Hf2WC3 (Immm, #71) / r2SCAN / volume per atom 11.6 Å3/atom
WAlGe (P3_212, #153) / r2SCAN / volume per atom 14.9 Å3/atom